DFT results

PBEsol+D3(BJ) gives cadmium substituting for gallium (CdGa) in GaInSe<sub>2</sub> [#164] (-1.2% biaxial strain in the (0001) plane, 1/8 doping) (remark: doubtful: it includes the strain energy of another functional's geometry) a substitution energy E<sub>sub</sub> of 0.73 eV.
WC gives AsCa<sub>2</sub>Cd<sub>2</sub>I<sub>2</sub>Sb [#42] a volume of 39.3 Å^3/atom.
DFT (r2SCAN) gives bismuth substituting for selenium (BiSe) (site 2 of 3) in Cr<sub>2</sub>O<sub>2</sub>Se<sub>2</sub>Zn [#8] (substituted fraction x = 1/8) a computed energy gap between occupied and unoccupied states of 0.108 eV.
DFT (PBEsol) predicts that Ba<sub>3</sub>CaO<sub>12</sub>Zr<sub>4</sub> [#111] has a volume of 14.2 Å^3/atom.
PET-OMAD-S (machine-learned potential) gives AlSi<sub>2</sub>Y<sub>2</sub> [#71] an enthalpy of formation of -0.80 eV per atom.
DFT (PBE) predicts that the Al<sub>2</sub>GaInP<sub>4</sub> (010) surface [#8] (7.9 Å thick layer) has a CBM depth below vacuum of 4.12 eV.
RPBE predicts that the As<sub>2</sub>Co<sub>2</sub>Sr (101) surface [#139] (3.8 Å thick layer) has a CBM depth below vacuum of 4.18 eV.
DFT (PBEsol) gives a neutral Mg interstitial in Mg2CdZn3O6 [R3] (24-atom cell) a computed max. energy gap near E<sub>F</sub> of 0.865 eV and a computed energy gap between occupied and unoccupied states of 0.000 eV.
PW91 gives a neutral scandium vacancy (VSc) (site 1 of 2) in N<sub>5</sub>Sc<sub>3</sub>Y<sub>2</sub> [#166] (cell size N<sub>atoms</sub> = 30) (remark: doubtful: the moment doesn't fit the electron count, so bands are partly filled on this k-mesh) a computed max. energy gap near E<sub>F</sub> of 0.538 eV and a computed energy gap between occupied and unoccupied states of 0.000 eV.
DFT (PBE) gives aluminum substituting for zinc (AlZn) (next to 3 Au) in AgAuMg<sub>2</sub>Zn<sub>2</sub> [#187] (substituted fraction x = 1/12) a cell parameter a of 4.530 Å, a unit cell dimension c of 5.952 Å, a mean dopant–neighbour distance over the 3 closest atoms of 2.569 Å and a relative change in mean atomic volume of 0.587 %.
DFT (PBEsol) predicts that indium substituting for silicon (InSi) (site 3 of 3) in Ge<sub>2</sub>N<sub>8</sub>Si<sub>3</sub>Sn [#6] (dopant: In, 11.1%) has a cell parameter a of 7.885 Å, a length of lattice vector b of 3.077 Å, a unit cell dimension c of 8.073 Å, a mean dopant–neighbour distance over the 4 closest atoms of 2.096 Å and a relative change in mean atomic volume of 3.274 %.
DFT (r2SCAN) predicts that the CoSiTi (001) surface [#62] (6.9 Å thick layer) (remark: doubtful: it includes the strain energy of another functional's geometry) has a γ<sub>surf</sub> of 2.88 J m⁻².